Simulation summary

| compound | case | functional | remark | result |
|---|---|---|---|---|
| dissociative ionization of gaseous V(SH)3 to V(SH)2⁺ + SH + 2e⁻ by electron impact | - | ωB97M-V//ωB97X-D3(BJ) | not checked against measurements | thermochemical onset at 0 K 10.83 eV |
| melt-quenched amorphous InGaZnO4 (quench rate 270 K/ps) | O atom (bonded to 2 Ga and 1 Zn; 2.58 Å from the defect) at an O vacancy (charge 0; the missing O was bonded to 1 In, 1 Ga and 2 Zn; nearest metals Ga at 1.5 Å, In at 1.9 Å, Zn at 2.2 Å, Zn at 2.5 Å and In at 3.5 Å) | r2SCAN | not checked against measurements; a learned potential made the glass; with the core hole its sign may differ | initial-state O 1s core-level shift (CLS) from the mean O binding energy in the defect-free film 0.36 eV; initial-state ΔBE(O 1s) vs. the same atom without the defect -0.11 eV |
| Al(C2H5)3Cl* + TiCl3* → Al(C2H5)2Cl* + Ti(C2H5)Cl3* on Al3Ti(110) (Al termination) | - | harmonic transition-state theory on r2SCAN+rVV10//rev-vdW-DF2 | the same calculation in rev-vdW-DF2 missed its lab check on barriers | base-10 logarithm of the per-site reverse rate constant in s⁻¹ at 300 °C and unit coverages 3.5 |
| low quartz (silicon dioxide) | Au_Si center, charge +1, spin 1, about C1 symmetry, nucleus: O with 1 Si at 1.65 Å and 1 Au at 1.87 Å, 1.87 Å from the atom with the most spin, the higher in isotropic coupling's size of 2 such | r2SCAN on HSE06 geometries | in a test radical the isotropic part was over 25% off the all-electron value | isotropic part of the ¹⁷O hyperfine tensor -19.6 MHz; electron–nuclear dipolar coupling constant T for ¹⁷O (A∥ = A_iso + 2T) -25.8 MHz |